Calculated properties

PBEsol ΔSCF on r2SCAN+rVV10 geometries predicts that a C atom (in CH3Cl2Si; bonded to 3 H and Si) of reacted SiMeCl3 (split into CH3Cl2Si (on Ru) and Cl (on Ru)) on bare Ru(0001) surface (0.99 nm⁻² coverage) (remark: its lab check passed, but had no case like this; other products may be lower) has a C 1s core-level binding energy relative to E$_{F}$ (calibrated against one experimental peak) of 283.99 eV.